{"compound": "monoclinic HfO2", "space_group": "P21/c", "system": "Al on Hf's site next to La on Hf's site", "method": "DFT-r2SCAN", "binding energy (energy cost of separating the pair) for Al_Hf⁻¹ + La_Hf⁻¹ ⇌ (Al_Hf–La_Hf)⁻² [eV]": 0.44}